First-principles data

RhAl in Pm-3m, Ta migration by the vacancy mechanism, on Al's site, paired with a vacancy of Al; RPBE on r2SCAN geometries (remark: the same calculation in r2SCAN missed its lab check; may not be converged with the cell's size); activation energy of diffusion at a fixed vacancy concentration 2.93 eV
P on Si's site with added H near the interface of Si3N4 on Si(001), 1.2 Å into the Si from interface 1; r²SCAN (remark: one site in one model; not checked against measurements); binding energy (positive = bound) relative to interstitial H located 8.5 Å into the Si, with the Fermi level at the Si valence band maximum 0.56 eV; energy gained on trapping H from an interstitial site 8.5 Å deep in the Si with E$_{F}$ at Si midgap 1.32 eV; BE vs. interstitial H at depth 8.5 Å in Si (E$_{F}$ at Si CB edge, positive = bound) 1.80 eV
BCl$_{3}$ over fluorinated c-Y$_{2}$O$_{3}$(111) (bixbyite, 9.3 F per nm²), adsorbed without dissociation, 0.52/nm²; r2SCAN+rVV10 (remark: one of several forms of this termination); shortest Cl-Y bond length between adsorbate and surface 2.81 Å; shortest B-O bond length between adsorbate and surface 1.40 Å; largest change in boron-chlorine bond length on adsorption 0.204 Å
amorphous In-Ga oxide (In:Ga = 1:2), O atom (neighbours Ga at 1.82 Å (which has 4 O), In at 2.21 Å (7 O), In at 2.22 Å (5 O); 2.97 Å from the defect) at an O vacancy (charge 0; the missing O was bonded to 1 In and 2 Ga; nearest metals In at 1.7 Å, Ga at 1.8 Å, Ga at 2.8 Å, Ga at 3.1 Å and In at 3.3 Å), 1 eV broadening, energy scale calibrated to ZnO's measured peak; r2SCAN with half a core hole (remark: such values missed their lab check; a learned potential made the glass; includes a lasting rearrangement of the glass); energy of the 5th of 6 peaks in the oxygen K-edge X-ray absorption spectrum 543.0 eV; energy of the 6th of 6 peaks in the oxygen K-edge X-ray absorption spectrum 545.3 eV
a-InGaZnO (In:Ga:Zn = 3:2:1), O atom (bonded to 2 In and 1 Ga; 3.94 Å from the defect) at an O vacancy (charge 0; the missing O was bonded to 3 In; nearest metals In at 1.7 Å, In at 2.0 Å, In at 2.3 Å, Ga at 3.0 Å and Ga at 3.5 Å); LAK on r2SCAN geometries (remark: such values missed their lab check; a learned potential made the glass); ¹⁷O quadrupole coupling C_Q (eQV_zz/h) 4.89 MHz
a-InGaZnO (In:Ga:Zn = 3:1:1), Ga atom (bonded to 5 O at 1.85 to 2.23 Å), no defects, quench #7; LAK on r2SCAN geometries (remark: such values missed their lab check; a learned potential made the glass); C_Q (e²qQ/h) of ⁷¹Ga 13.6 MHz
Al$_{3}$O$_{3}$N glass, reaction Al-O + NH3 → Al-NH2 + H-O of one molecule with one Al-O bond, one typical site, r(Al–O) = 1.77 Å, CN of attacked Al = 3 O + 1 N, CN of leaving O = 3 Al, θ(Al–O–Al) = 112°, 114° from the reacting bond; r2SCAN+rVV10 (remark: a learned potential made the glass); calculated E$_{g}$(Γ) before the molecule arrives 3.90 eV; calculated cell bandgap at the Γ point with the molecule adjacent, prior to reaction 3.98 eV
zirconium(III) nitride in Fm$\bar{3}$m, #225, iron diffusion by exchange with a vacancy, substitutional on the Zr site, paired with V_Zr; r²SCAN; Q$_{B}$(Fe, TS) from Bader charge analysis 0.74 e; magnetic moment of Fe at the transition state 2.70 Bohr magnetons; relaxation volume ΔV$_{rel}$ at the transition state 0.2 Å^3; closest Fe-N contact in the saddle-point configuration 2.04 Å
gaseous ZrCl4(NMe3), name: tetrachloro(trimethylamine)zirconium; binary-encounter-Bethe (BEB) theory on Hartree-Fock orbitals with an ωB97M-V threshold (remark: not checked against measurements); rate coefficient for ionization by electron impact (Maxwell–Boltzmann distribution, k_BT_e = 2 eV) 3.2e-16 m³/s
hexagonal lanthanum sesquioxide in P$\bar{3}$m1, #164, vacancy–silicon defect pair (v$_{\mathrm{O}}$–Si$_{\mathrm{La}}$), charge +2, spin 1/2, on the O site with 6 La at a mean 2.73 Å, about Cs symmetry, nucleus: La with 7 O at 2.35 to 2.85 Å, 3.81 Å from the atom with the most spin, mean of 2 alike; r2SCAN on HSE06 geometries (remark: the isotropic part lacks core polarization); isotropic HFCC for lanthanum-139 14.4 MHz; lanthanum-139 axial hyperfine parameter b (with A∥ = a + 2b) 0.21 MHz
niobium subnitride in P$\bar{3}$1m, #162, tin diffusion by exchange with a vacancy, substitutional on the Nb site, paired with V_Nb; r²SCAN; Bader charge on Sn in the most stable configuration -0.52 e; magnetic moment of Sn in the lowest-energy state 0 Bohr magnetons; relaxation volume in the lowest-energy state 3.5 Å^3; d$_{min}$(Sn-Nb) in the lowest-energy configuration 2.70 Å; d$_{min}$(Sn-N) in the lowest-energy configuration 3.09 Å
amorphous In-Ga-Zn oxide (In:Ga:Zn = 1:3:6), Zn atom (bonded to 4 O; 3.89 Å from the defect) at interstitial H (charge -1; as H on metal; nearest metals Zn at 1.7 Å, Zn at 1.8 Å, Zn at 1.9 Å, Zn at 2.4 Å and Ga at 3.1 Å); HSE06 on r2SCAN geometries (remark: such values missed their lab check; a learned potential made the glass; usually not the lowest form at this charge; includes a lasting rearrangement of the glass); nuclear quadrupole coupling constant C_Q of ⁶⁷Zn -16.7 MHz